DFT results

Within DFT-PBEsol, rhombohedral V2Al3As3 (R32) (on the lattice of In3V2As3) is found to have an average nearest-neighbour interatomic distance of 2.686 angstrom and an average of the 14 shortest interatomic distances from the Al site of 3.141 angstrom.

β-Si3N4 (P63/m) (+2.25% shear strain between [0001] and [11-20]) was studied in DFT-PBE, where its average nearest-neighbour interatomic distance equals 1.744 angstrom, its minimum first-shell distance around Si equals 1.742 angstrom and its longest Si bond length in the first coordination shell equals 1.751 angstrom.

orthorhombic Al2O3 (Pna21) (+1.5% shear strain between [001] and [010]) was studied in DFT-PBE, where its average nearest-neighbour interatomic distance equals 1.814 angstrom, its minimum first-shell distance around O equals 1.757 angstrom and its longest O bond length in the first coordination shell equals 2.310 angstrom.

orthorhombic MnCaPBr (Pmm2) (on the lattice of CaMnAsBr) was studied in DFT-PBEsol, where its average nearest-neighbour interatomic distance equals 2.685 angstrom and its average of the 6 shortest interatomic distances from the P site equals 2.867 angstrom.

Within PBE+D3(BJ), NbMo2ReS8 (P-6m2) (-2.25% biaxial strain in the (0001) plane, other dimensions held) is found to have an average nearest-neighbour interatomic distance of 2.402 angstrom, a minimum first-shell distance around Mo of 2.392 angstrom and a longest Mo bond length in the first coordination shell of 2.397 angstrom.

Within DFT-PBE, a nanosheet of MnSSe is found to have an average nearest-neighbour interatomic distance of 2.379 angstrom, an out-of-plane distance between the outermost atoms of 2.758 angstrom, an a-axis length of 3.402 angstrom and an average of the 6 shortest interatomic distances from the Mn site of 2.402 angstrom.

Within DFT-PBEsol, cubic AlSb (F-43m) (+3% biaxial strain in the (111) plane, other dimensions held) is found to have an average nearest-neighbour interatomic distance of 2.700 angstrom, a minimum first-shell distance around Sb of 2.700 angstrom and a longest Sb bond length in the first coordination shell of 2.733 angstrom.

Within DFT-PBEsol, orthorhombic Ga4NbSc (F222) (remark: doubtful) is found to have an average nearest-neighbour interatomic distance of 2.653 angstrom.

cubic BiNi (Fm-3m) (on the lattice of CuBi) was studied in DFT-PBEsol, where its average nearest-neighbour interatomic distance equals 2.761 angstrom and its average of the 6 shortest interatomic distances from the Ni site equals 2.761 angstrom.

Within DFT-PBEsol, tetragonal ordered Ba0.5Sr0.5Si2 (I-4m2) (+1.5% biaxial strain in the (001) plane, other dimensions held) is found to have an average nearest-neighbour interatomic distance of 2.646 angstrom, a minimum first-shell distance around Si of 2.317 angstrom and a longest Si bond length in the first coordination shell of 2.549 angstrom.

Within DFT-PBEsol, orthorhombic ordered Ga1.5Al0.5NAs (Cmm2) (+1% biaxial strain in the (001) plane, other dimensions held) is found to have an average nearest-neighbour interatomic distance of 2.115 angstrom, a minimum first-shell distance around Ga of 2.083 angstrom and a longest Ga bond length in the first coordination shell of 2.087 angstrom.

Within DFT-PBE, C54 TiSi2 (Fddd) (-3% uniaxial strain along [001], other dimensions held) is found to have an average nearest-neighbour interatomic distance of 2.489 angstrom, a minimum first-shell distance around Si of 2.483 angstrom and a longest Si bond length in the first coordination shell of 2.792 angstrom.

A nanosheet of Cr2F3Cl3 (+2.4% uniaxial strain in its plane, at right angles to a shortest lattice vector, other dimensions held) was studied in DFT-PBEsol, where its average nearest-neighbour interatomic distance equals 2.094 angstrom, its out-of-plane distance between the outermost atoms equals 2.328 angstrom, its minimum first-shell distance around Cr equals 1.964 angstrom and its longest Cr bond length in the first coordination shell equals 1.971 angstrom.

monoclinic Hf2Li6O7 (C2/c) (+2.4% uniaxial strain along [100], other dimensions held) was studied in DFT-PBE, where its average nearest-neighbour interatomic distance equals 2.017 angstrom, its minimum first-shell distance around Hf equals 2.037 angstrom and its longest Hf bond length in the first coordination shell equals 2.154 angstrom.

orthorhombic ZnBe2F6 (C222) (+2.4% biaxial strain in the (001) plane, other dimensions held) was studied in DFT-r2SCAN, where its average nearest-neighbour interatomic distance equals 1.596 angstrom, its minimum first-shell distance around Be equals 1.554 angstrom and its longest Be bond length in the first coordination shell equals 1.567 angstrom.

trigonal NbTiCrN3 (P-3m1) (+3.6% uniaxial strain along [0001], other dimensions held) was studied in DFT-PBEsol, where its average nearest-neighbour interatomic distance equals 2.119 angstrom, its minimum first-shell distance around N equals 2.075 angstrom and its longest N bond length in the first coordination shell equals 2.204 angstrom.

orthorhombic ordered Sn0.5Si1.5GeC (Pmm2) (+2.4% biaxial strain in the (100) plane, other dimensions held) was studied in DFT-PBEsol, where its average nearest-neighbour interatomic distance equals 2.107 angstrom, its minimum first-shell distance around C equals 1.934 angstrom and its longest C bond length in the first coordination shell equals 2.054 angstrom.

monoclinic GeSi2N4 (Pm) (+1.6% uniaxial strain along [100], other dimensions held) was studied in DFT-PBEsol, where its average nearest-neighbour interatomic distance equals 1.763 angstrom, its minimum first-shell distance around N equals 1.728 angstrom and its longest N bond length in the first coordination shell equals 1.849 angstrom.

Within DFT-PBEsol, cubic HfNF (F-43m) (-3.6% uniaxial strain along [111], other dimensions held) is found to have an average nearest-neighbour interatomic distance of 2.154 angstrom, a minimum first-shell distance around Hf of 2.138 angstrom and a longest Hf bond length in the first coordination shell of 2.212 angstrom.

VMnB (Fmmm) (on the lattice of NbMnB) was studied in DFT-PBEsol, where its average nearest-neighbour interatomic distance equals 2.288 angstrom and its average of the 15 shortest interatomic distances from the V site equals 2.677 angstrom.

Within DFT-PBE, SrNi2As2 (I4/mmm) (+2.4% biaxial strain in the (001) plane, other dimensions held) is found to have an average nearest-neighbour interatomic distance of 2.600 angstrom, a minimum first-shell distance around Ni of 2.404 angstrom and a longest Ni bond length in the first coordination shell of 2.404 angstrom.

Within DFT-PBE, a nanosheet of Bi2Te2O is found to have an average nearest-neighbour interatomic distance of 2.828 angstrom, an out-of-plane distance between the outermost atoms of 6.855 angstrom, an a-axis length of 4.097 angstrom and an average of the 3 shortest interatomic distances from the O site of 2.427 angstrom.

cubic NbInSr2O6 (Fm-3m) (on the lattice of Sr2InVO6) was studied in DFT-PBEsol, where its average nearest-neighbour interatomic distance equals 2.115 angstrom and its average of the 6 shortest interatomic distances from the Nb site equals 1.925 angstrom.

monoclinic ordered GaAs0.6Sb0.4 (Cm) (-2.25% biaxial strain in the (001) plane, other dimensions held) was studied in DFT-PBE, where its average nearest-neighbour interatomic distance equals 2.501 angstrom, its minimum first-shell distance around As equals 2.465 angstrom and its longest As bond length in the first coordination shell equals 2.492 angstrom.